DFT results

crystal	space group	theory	result
Sr4TlSn3	Pmm2	r²SCAN	ε_2 at 0.5 eV excluding the intraband (Drude) term 7.6; ε_2 at 0.75 eV excluding the intraband (Drude) term 9.1; ε_2 at 1 eV excluding the intraband (Drude) term 7.4; ε_2 at 1.25 eV excluding the intraband (Drude) term 8.8; ε_2 at 1.5 eV excluding the intraband (Drude) term 10; ε_2 at 2 eV excluding the intraband (Drude) term 16
tetragonal GaZn4Ag5	P4/mmm, no. 123	r²SCAN	ε_2 at 3 eV excluding the intraband (Drude) term 9.2; ε_2 at 5 eV excluding the intraband (Drude) term 3.0
Y3Mg4Ni4	Immm	r²SCAN	ε_2 at 3 eV excluding the intraband (Drude) term 9.2; ε_2 at 5 eV excluding the intraband (Drude) term 3.2
rhombohedral AuCu6Ni2	R-3m, no. 166	r²SCAN	ε_2 at 3 eV excluding the intraband (Drude) term 8.6; ε_2 at 5 eV excluding the intraband (Drude) term 5.2